First-principles data

At the HSE06 on r²SCAN geometries level, an O atom (bonded to 1 In, 1 Ga and 2 Zn at 1.88 to 2.23 Å) in amorphous InGaZnO4 (cooled at 3 K/ps) (defect-free, quenched sample 1) (remark: such values missed their lab check; a learned potential made the glass) shows a quadrupole coupling C_Q of ¹⁷O of -2.37 MHz. At the RPBE on PBEsol geometries level, Rh_Cu at the 1/2⟨110⟩ edge dislocation in Cu (space group Fm3̄m) (b = 1/2⟨110⟩, line direction ⟨112⟩, slip plane (111), defect spacing of 8.7 Å along the line) (remark: the same calculation in r2SCAN missed its lab check) shows a binding energy to the dislocation (positive if they attract) of 0.03 eV. According to HISS, defect complex of an oxygen vacancy and an added fluorine atom near the a-SiO₂/a-InGaZnO₄ heterointerface (model 2) (at a depth of 1.7 Å in amorphous SiO₂ from interface 1) (remark: one site in one model; includes a wider rearrangement of the stack; a nearby site is lower; a lower state of another sort isn't counted; not checked against measurements) has a binding energy (positive if bound) relative to a free F atom (Fermi level at the VBM of amorphous InGaZnO4) of 3.55 eV and a binding energy (positive if bound) relative to a free F atom (Fermi level at mid-gap of amorphous InGaZnO4) of 5.33 eV. At the PBE0-D3(BJ)//ωB97X-D3(BJ) level, the reaction ZnFI(g) + e⁻ → ZnF⁻(g) + I(g) (remark: not checked against measurements) shows a thermochemical threshold energy at 0 K of 1.35 eV.